Computed values

When ZrSiS in P4/nmm is calculated with DFT (r2SCAN), the small-sphere absorption in water over the 400–700 nm range is 12 μm²/μm³ and the small-sphere absorption in water over the 700–1350 nm range is 5.9 μm²/μm³.
When Y₄RhAg₃ in P4/mmm is calculated with DFT (r2SCAN), the elastic stiffness C11 is 120 GPa, the elastic stiffness C12 is 61.3 GPa, the elastic stiffness C13 is 63.1 GPa, the elastic stiffness C33 is 110 GPa, the elastic stiffness C44 is 29.6 GPa and the elastic stiffness C66 is 31.7 GPa.